Compound; Space group; Case; Method; Remark; Result
Al5P4As; Cm; neutral F interstitial, 50-atom cell; r²SCAN; -; maximum host-atom displacement 0.315 Å
RuRhPt2Al4; P4mm; Au substituting for Ru, 1 in 4; BLYP; -; electronic density of states near the Fermi level (within about 0.4 eV) 0.349 states/eV per atom
SrNiO3; Pm-3m; -; AM05; -; spin polarization near the Fermi level -36.79 %
Ti2C; P-3m1; neutral C interstitial, 27-atom cell, Ti-rich; r²SCAN; -; E_f 0.3 eV
ZrNb2Mo(110) slab; No. 123; film 4.6 angstroms in thickness; HSE06; -; electronic density of states near the Fermi level (within about 0.2 eV) 1.053 states/eV per atom
AuCu2Zn(110) slab; No. 25; film 6.5 angstroms in thickness; vdW-DF-C09; -; work function 4.7 eV
CmAs(001) slab; No. 225; film 14.5 angstroms in thickness; PBEsol; -; magnetization M 3.5 μB per atom
B6PAs3Sb2; P3m1; neutral P vacancy, 48-atom cell; DD-r2SCANH; doubtful: the cell, or its vacuum, may be too small for this result; "calculated largest spacing between adjacent energy levels near the Fermi level 0.847 eV; calculated HOMO-LUMO gap 0.847 eV; max. atomic spin moment m_s 0.417 Bohr magnetons"
Ag3Cu2Al3; No. 160; -; PET-MAD-S 1.6 (machine-learned potential); -; B_0 98 GPa
Mg4NiAu2; No. 166; neutral Au antisite on the Ni site (AuNi), supercell size: 28 atoms, reference: pure elements; PBEsol; -; E_f -0.9 eV
SrCa5Zn6; No. 12; -; r²SCAN; -; "unit cell dimension a 5.258 Å; b-axis lattice constant 15.77 Å; cell length c 7.275 Å"
L12 Ni3Fe; No. 221; Be-on-Fe substitution (BeFe), on 1 of 8 sublattice sites; r2SCAN-L; doubtful: it includes the strain energy of another functional's geometry; substitution energy -0.3 eV